Computed values

Co6ZrSi4 (P-6m2, no. 187); r²SCAN; density of states within about 0.4 eV of the Fermi level: 0.594 states/eV per atom
Hf2Ta2V3C7 (R3m, no. 160); optB86b-vdW (remark: doubtful: it includes the strain energy of another functional's geometry); formation energy: -0.69 eV per atom
LaCu2SnSb, (110) slab, film thickness ca. 9 Å, Miller indices {100} in the underlying tetragonal lattice, Au substitution at the outermost Cu positions; BLYP; density of states within about 0.2 eV of the Fermi level: 0.427 states/eV per atom
Zn6S3SeTe2 (Cm, no. 8), neutral Zn monovacancy (site 3 of 6), 24 atoms per supercell, pure elements as reference; PET-OMat-S (machine-learned potential); formation energy: 2.72 eV
(001)-oriented Cd4HgO5 surface (I4/m, no. 87), 9.4 Å thick layer; PBEsol (remark: doubtful); work function: 4.96 eV
Pd5Ni (R32), (10-10) surface, 5.4 Å film; GAM (remark: doubtful: it includes the strain energy of another functional's geometry); surface energy: 1.41 J/m²
Ba3Zn4Ge2 (C2/m, no. 12); r²SCAN; volume: 27.9 Å³ per atom
digallium pentatelluride (I4/m, no. 87); PBEsol+D3(BJ); volume: 28.0 Å³ per atom
BaLaTe2 (R3m, no. 160), neutral La on the Ba site, 28-atom simulation cell; r²SCAN; mean outward shift of the defect site's first shell of neighbours: -0.100 Å; largest shift of a host atom: 0.112 Å
(100)-oriented CoNiCu surface (P4/nmm, no. 129), 3.7 Å thick layer; LDA; work function: 4.37 eV
CsYMnBr6 (P312), (11-20) surface, 14.0 Å film; PBEsol; calculated band gap: 2.15 eV
TiNi2Al5, (100) slab, thickness t ≈ 8 Å (ordered-cell indices), Pt substitution at the outermost Al sites; PBEsol; mean distance to the nearest neighbour: 2.461 Å; height between the outermost atoms: 5.971 Å; distance from a replaced site to the nearest atom of the rest of the film: 2.513 Å
(11-20)-oriented Y2PtTe surface (R-3m, no. 166), 6.1 Å thick layer; PBEsol; density of states within about 0.2 eV of the Fermi level: 0.283 states/eV per atom
(10-10)-oriented Co2Ni2Cu surface (P-3m1, no. 164), 6.4 Å thick layer; HSE06 (remark: doubtful); work function: 3.93 eV
LaRhAsF (P4/nmm, no. 129); HISS; calculated band gap: 0.00 eV
W10GeSi5 (C2, no. 5), Al dopant on a Si site (next to 2 Ge and 8 W), 1-in-10 replacement; HISS; density of states within about 0.4 eV of the Fermi level: 0.386 states/eV per atom
Ir2Rh (Immm, no. 71); PET-OMAD-S (machine-learned potential); volume: 13.8 Å³ per atom
Co4AsP3S4 (Cm, no. 8); PBEsol; energy of mixing from CoPS and CoAsS in the Pmn21 structure: 7.446 meV/atom
SnGe11 (Pmm2, no. 25), neutral Li interstitial, 24-atom simulation cell; GFN1-xTB (tight binding); density of states within about 0.4 eV of the Fermi level: 0.202 states/eV per atom
Sc2FeS4 (I4_1/amd, no. 141), neutral Cu interstitial, 28-atom simulation cell; PBEsol (remark: doubtful: a reported test of magnetic order or of stability may not show what is said of it); largest shift of a host atom: 2.021 Å
Cu2ZnSiTe4 (P1); LDA (remark: doubtful: it includes the strain energy of another functional's geometry); formation energy: 0.01 eV per atom
L12 MnPt3 (Pm-3m, no. 221), As dopant on a Mn site, 1-in-8 replacement; r²SCAN; substitution energy: 2.09 eV
Ga2Al2NP3 (P3m1, no. 156); PBEsol (remark: doubtful: the gap is so narrow that the bands may be crossed or inverted); calculated band gap: 0.09 eV
Ti2Sn3S4Se6 (Cm, no. 8); rVV10; volume: 24.2 Å³ per atom